Simulation summary

formula & case & theory & remark & ¹⁷O QCC (C_Q) [MHz] \\
\hline
low-density a-InGaZnO$_{4}$ (ρ = 4.75 g/cm³) & O atom (bonded to 2 In and 1 Ga at 1.85 to 2.17 Å), pristine, quenched model 8 & r²SCAN with semicore states & such values missed their lab check; a learned potential made the glass & 5.72 \\